Task: estimate the M06-2X result for B substituting for Cu in CuSiO3 [Pmma] (1 in 8) (remark: not the ground state).
Answer: total spin moment ms of the cell 6 μ_B and largest local magnetic moment (spin contribution) 0.847 μ_B

Q: What does r²SCAN+SOC give for Ta substituting for Hf (site 1 of 2) in HfZrTiN3 [P-6m2] (1 in 8)?
A: The DOS within ~0.4 eV of EF is 0.293 states/eV per atom.